tetragonal Y-Mg-Pt compound Y2MgPt2 [P4/mbm, tetragonal]
functional: r2SCAN
plasma frequency: 4.04 eV
rms Fermi velocity: 4.65 ×10⁵ m/s
resistivity times mean free path: 15.7 ×10⁻¹⁶ Ω m²
lowest plasma frequency: 3.37 eV
highest plasma frequency: 4.33 eV
resistivity times mean free path along best axis: 14.9 ×10⁻¹⁶ Ω m²

monoclinic strontium yttrium sulfide (SrY5S6) [C2/m, monoclinic]
functional: r2SCAN
elastic constant (C11): 153 GPa
elastic constant (C12): 48.3 GPa
elastic constant (C13): 69.3 GPa
elastic constant (C22): 155 GPa
elastic constant (C23): 71.1 GPa
elastic constant (C33): 131 GPa